Computed values

defect stannite mercury thiogallate | r2SCAN | donor level depth EC − ED (hydrogenic model) 30.1 meV | donor Bohr radius 22.3 angstrom | static dielectric constant for point-charge screening 10.7